Calculated properties

cubic MgFe22B6 (Fm-3m, cubic) | DFT-r2SCAN | average net Bader charge per Mg atom: 1.58 e | average net Bader charge per Fe atom: 0.20 e | average net Bader charge per B atom: -0.98 e
ZrPd12Cu6 (R-3) | DFT-r2SCAN | volume per atom: 14.2 A^3/atom